1. ordered Ni3Si0.5Ge0.5 (space group Fm-3m), superlattice with a 1 + 1 repeat: SCAN+rVV10 (remark: doubtful: it includes the strain energy of another functional's geometry) E_f -0.4 eV/atom